Computed values

Crystal & Symmetry & Functional & Computed widest gap near the Fermi level [eV] & Computed gap between filled and empty levels [eV] \\
\hline
Ag2HgSnTe4 & I-42m & HSE06 & 0.271 & 0.271 \\
monoclinic ZrVO4F & C2/m & DD-RSH-CAM & 5.721 & 5.721 \\